First-principles data

AgTe2 in Pa-3, #205 was studied in linear response in r2SCAN, where its e-ph coupling parameter λ from the r²SCAN meta-GGA equals 0.79.

Within linear response in r2SCAN, Lu2NiPd in P4/mmm, #123 is found to have an e-ph coupling parameter λ from the r²SCAN meta-GGA of 0.28.

K2AcNb2O7 in I4/mmm, #139 was studied in linear response in r2SCAN, where its e-ph coupling parameter λ from the r²SCAN meta-GGA equals 0.33.

Within linear response in r2SCAN, LaCu3Al2 in Cmmm, #65 is found to have an e-ph coupling parameter λ from the r²SCAN meta-GGA of 0.34.

Within linear response in r2SCAN, RhPb2 in I4/mcm, #140 is found to have an e-ph coupling parameter λ from the r²SCAN meta-GGA of 0.57.

Zr4Ni3AuPb4 in P-43m was studied in linear response in r2SCAN, where its e-ph coupling parameter λ from the r²SCAN meta-GGA equals 0.15.

Within linear response in r2SCAN, PdIn2Te3 in P-3m1, #164 is found to have an e-ph coupling parameter λ from the r²SCAN meta-GGA of 0.78.

Within linear response in r2SCAN, BaNb4O5F in P4/mmm, #123 is found to have an e-ph coupling parameter λ from the r²SCAN meta-GGA of 0.30.

TiNbRu2 in Fm-3m, #225 was studied in linear response in r2SCAN, where its e-ph coupling parameter λ from the r²SCAN meta-GGA equals 1.25.

Within linear response in r2SCAN, LaCuSb2 in P4/nmm, #129 is found to have an e-ph coupling parameter λ from the r²SCAN meta-GGA of 0.58.

Within linear response in r2SCAN, NbRu2Zn in Fm-3m, #225 is found to have an e-ph coupling parameter λ from the r²SCAN meta-GGA of 0.49.

Within linear response in r2SCAN, PtHgCd in Pmmm, #47 is found to have an e-ph coupling parameter λ from the r²SCAN meta-GGA of 0.33.

Sr2NiCu in P63/mmc, #194 was studied in linear response in r2SCAN, where its e-ph coupling parameter λ from the r²SCAN meta-GGA equals 0.17.

Ra2CuCd in R3m was studied in linear response in r2SCAN, where its e-ph coupling parameter λ from the r²SCAN meta-GGA equals 0.32.

Within linear response in r2SCAN, Pd3Hg in I4/mmm, #139 is found to have an e-ph coupling parameter λ from the r²SCAN meta-GGA of 0.16.

Within linear response in r2SCAN, SrPtAl2 in Cmcm, #63 is found to have an e-ph coupling parameter λ from the r²SCAN meta-GGA of 0.37.